Calculated properties

## YTeI, 2D form
DFT (PBEsol) results
avg. NN distance r<sub>NN</sub>: 3.016 Å
thickness d from the bottommost to the topmost atom: 3.559 Å
a-axis length: 4.288 Å
mean Y-site bond distance (CN = 6): 3.053 Å

## Al2SeS (space group R3m)
DFT-LDA results
calculated band gap: 1.16 eV